Computed values

Formula & Space group & Functional & Formation energy per atom [eV atom⁻¹] \\
\hline
Ce1 Cu5 Sn1 & Pnma & r2SCAN & -0.2 \\